Calculated properties

ωB97M-V/SMD//B3LYP-D4 gives Si–Si bond breaking by F⁻ attack on Si(OH)₃-Si(SiH₃)₃ in water (cluster model for Si) (associative pathway, 3 additional explicit waters, etchant concentration 1 mol/L) (remark: this method missed its lab check; the vibrations don't confirm a saddle) a ΔG(separated reactants → TS2) for Si–Si bond cleavage at 25 °C of 25.8 kJ/mol.
PBE0-D3(BJ)/SMD//B3LYP-D4 gives the aqueous cleavage of the Si-O bond of Si(OSiH3)2(OH)-OH (a cluster model of SiO2) by water (3 further explicit waters, in pure water, associative path) (remark: this method missed its lab check; in ωB97M-V/SMD it lies below a neighboring minimum, so is no barrier from that side) a G_rel of the 2nd TS (2 H transfers, T = 25 °C, zero at isolated reactants) of 80.7 kJ/mol, a ΔG‡ for H transfer via TS3 measured from the separated reactants at 25 °C of 74.4 kJ/mol and a free energy of the Si–O bond-breaking transition state TS4 relative to the isolated reactants at 25 °C of 54.0 kJ/mol.
ωB97M-V/C-PCM//B3LYP-D4 gives the reaction of the SiO₂ model cluster Si(OSiH₃)₂(OH)-OH with two molecules of HF in water that breaks the Si–O bond (3 extra explicit H2O, [preassociated etchant] = 1 M, associative mechanism) (remark: this method missed its lab check; in ωB97M-V/SMD it lies below a neighboring minimum, so is no barrier from that side) a Gibbs energy ΔG of transition state 2 (transfer of hydrogen) relative to the infinitely separated reactants at 25 °C of 51.6 kJ/mol.
ωB97M-V/SMD//B3LYP-D4 gives the aqueous cleavage of the As-O bond of As(OH)2-OAs(OH)2 (a cluster model of the native oxide of a III-V compound of As) by OH⁻ (associative pathway, 3 additional explicit waters, etchant concentration 1 mol/L) (remark: this method missed its lab check; no saddle was found, so a constrained structure stands in for it; in ωB97M-V/SMD it lies below a neighboring minimum, so is no barrier from that side) a Gibbs free energy change ΔG on going from the separated reactants to the second TS (As–O scission) at 25 °C of 32.9 kJ/mol.
ωB97M-V/SMD//B3LYP-D4 predicts that aqueous-phase scission of the yttrium–oxygen bond in YCl₂(H₂O)-OY(OH)₂(H₂O) (a molecular model for Y₂O₃) by H₃PO₄ (3 additional explicit H₂O, etchant at 1 mol L⁻¹, path starting with binding of the new group at the metal center) (remark: this method missed its lab check; includes the metal's uptake of water; the metal may hold too few waters; forms with a further bridge, which can be much lower, were left out) has a free energy of the second transition state (formation of the Y–O bond) relative to the isolated reactants at 25 °C of -176.2 kJ/mol, a ΔG of the second intermediate vs. separated reactants (bond intact, new ligand other than H2O on the metal, 25 °C) of -197.2 kJ/mol and a ΔG‡ for H transfer via TS3 measured from the separated reactants at 25 °C of -150.2 kJ/mol.
ωB97M-V/C-PCM//B3LYP-D4 predicts that Si-Ge bond oxidation by H₂O₂ + HF in water (SiGe, cluster model Si(GeH₃)₂(OH)-GeH₃) (stepwise oxidation by 1 molar preassociated etchant with 3 added explicit waters) (remark: this method missed its lab check; a structure keeps a stray imaginary mode) has a TS2 Gibbs energy relative to the reactant asymptote, Ge-O forming, Si-Ge breaking, O-O breaking, 4 H transfers, 25 °C of 94.9 kJ/mol.
PBE0-D3(BJ)/SMD//B3LYP-D4 gives solution-phase oxidation of the Ge-Ge linkage of GeH(GeH₃)(OH)-GeH₃ (a molecular cluster representing germanium) by H₂O₂ together with HCl in water (stepwise oxidation by 1 molar preassociated etchant with 3 added explicit waters) (remark: this method missed its lab check; in ωB97M-V/SMD it lies below a neighboring minimum, so is no barrier from that side) a Gibbs energy ΔG of transition state 2 (transfer of hydrogen) relative to the infinitely separated reactants at 25 °C of 29.0 kJ/mol.
ωB97M-V/SMD//B3LYP-D4 predicts that the combined attack of H₃PO₄ and H₃O⁺ on a Si(OH)₂F-OSiH₃ cluster representing SiO₂ with Si–O bond rupture in aqueous medium (3 extra explicit H2O, [preassociated etchant] = 1 M, associative mechanism) (remark: this method missed its lab check; in ωB97M-V/SMD it lies below a neighboring minimum, so is no barrier from that side) has a G_rel of the 2nd TS (2 H transfers, T = 25 °C, zero at isolated reactants) of 68.3 kJ/mol and a ΔG(TS3, Si–O cleavage) vs. separated reactants at 25 °C of 67.8 kJ/mol.
PBE0-D3(BJ)/SMD//B3LYP-D4 gives Al–P bond cleavage in Al(OH)₂(H₂O)-PH₂ (a cluster model of AlP) by OH⁻ in aqueous solution (3 additional explicit water molecules, 1 M etchant, hydrolysis) (remark: this method missed its lab check; in ωB97M-V/SMD it lies below a neighboring minimum, so is no barrier from that side; includes the metal's uptake of water; the metal may hold too few waters) a Gibbs energy ΔG of transition state 2 (transfer of hydrogen) relative to the infinitely separated reactants at 25 °C of -62.7 kJ/mol.
PBE0-D3(BJ)/SMD//B3LYP-D4 predicts that the aqueous etch step in which HF₂⁻ breaks the Si-O bond of the Si(CH₂Cl)(CH₃)₂-OSiH₃ cluster (a model for a silylated oxide or low-k layer) (associative pathway, 3 additional explicit waters, etchant concentration 1 mol/L) (remark: this method missed its lab check; in ωB97M-V/SMD it lies below a neighboring minimum, so is no barrier from that side) has a ΔG‡ of the second TS (Si–O scission with H transfer, 25 °C) measured from the separated reactants of 79.4 kJ/mol.
PBE0-D3(BJ)/SMD//B3LYP-D4 predicts that the aqueous-phase reaction of HF₂⁻ with SiH₂(SiH₃)-SiH₃ (Si cluster model) that breaks the Si-Si bond (associative pathway, 6 additional explicit waters, etchant concentration 1 mol/L) (remark: this method missed its lab check; no saddle was found, so a constrained structure stands in for it) has a free energy of the second transition state (Si–Si bond breaking with hydrogen transfer) with respect to the isolated reactants at 25 °C of 115.8 kJ/mol and a ΔG‡ of TS3 for Si–F formation with H transfer at 25 °C, measured from the separated reactants of 118.3 kJ/mol.
ωB97M-V/SMD//B3LYP-D4 gives Ge–Ge bond cleavage by water in the Ge cluster model GeH₂(GeH₃)-GeH₃ in the aqueous phase (neat H₂O, direct path not via an adduct, 6 added explicit H₂O) (remark: this method missed its lab check; in ωB97M-V/SMD it lies below a neighboring minimum, so is no barrier from that side) a Gibbs energy ΔG of transition state 2 (transfer of hydrogen) relative to the infinitely separated reactants at 25 °C of 153.2 kJ/mol.
PBE0-D3(BJ)/SMD//B3LYP-D4 predicts that Ge–Ge bond cleavage by water in the Ge cluster model Ge(GeH₃)(OH)₂-GeH₃ in the aqueous phase (neat H₂O, direct path not via an adduct, 2 added explicit H₂O) (remark: this method missed its lab check; in ωB97M-V/SMD it lies below a neighboring minimum, so is no barrier from that side) has a Gibbs energy ΔG of transition state 2 (transfer of hydrogen) relative to the infinitely separated reactants at 25 °C of 117.7 kJ/mol.
PBE0-D3(BJ)/SMD//B3LYP-D4 gives aqueous-phase scission of the germanium–oxygen bond in GeH(SiH₃)₂-OH (a molecular model for SiGe) by HF (associative pathway, 3 additional explicit waters, etchant concentration 1 mol/L) (remark: this method missed its lab check; no saddle was found, so a constrained structure stands in for it) a Gibbs free energy change ΔG on going from the separated reactants to the second TS (Ge–O scission) at 25 °C of 25.0 kJ/mol.
LC-ωPBE-D3(BJ)/SMD//B3LYP-D4 gives Si–Br bond cleavage in SiH₃-Br by HF₂⁻ in aqueous solution (associative pathway, 3 additional explicit waters, etchant concentration 1 mol/L) (remark: this method missed its lab check; no saddle was found, so a constrained structure stands in for it) a Gibbs free energy change ΔG on going from the separated reactants to the second TS (Si–Br scission) at 25 °C of -14.8 kJ/mol.
r2SCAN-D4/SMD//B3LYP-D4 gives the aqueous cleavage of the Si-Ge bond of Si(GeH3)(OH)2-GeH3 (a cluster model of SiGe) by OH⁻ (4 further explicit waters, etchant at 1 mol/L, associative path) (remark: this method missed its lab check; in ωB97M-V/SMD it lies below a neighboring minimum, so is no barrier from that side) a Gibbs free energy change ΔG on going from the separated reactants to the second TS (Si–Ge scission) at 25 °C of 1.3 kJ/mol.